As2CaPd2Sm [No. 164] was studied in PBEsol+SOC, where its density of electronic states g(E) within roughly 0.2 eV on either side of the Fermi level equals 1.516 states/eV per atom, its maximum site-projected spin moment equals 5.266 μ_B and its maximum on-site orbital magnetic moment (absolute value) equals 1.865 μ_B.

Within PBEsol, Ta2CuCo3Ni2 [Cmmm] is found to have a density of electronic states g(E) within roughly 0.2 eV on either side of the Fermi level of 0.359 states/eV per atom, a G_H of 120.2 GPa, a modulus of elasticity (Hill average) of 310.5 GPa, a Poisson's ratio (Voigt–Reuss–Hill average) of 0.291, an isotropic aggregate V_P of 5.695 km/s and an isotropic aggregate V_S of 3.091 km/s.

Within r²SCAN, Cu5PtTi4 [No. 156] is found to have a density of electronic states g(E) within roughly 0.2 eV on either side of the Fermi level of 0.740 states/eV per atom.

ReS2Se4Ti2 [No. 156] was studied in r²SCAN, where its density of electronic states g(E) within roughly 0.2 eV on either side of the Fermi level equals 0.409 states/eV per atom.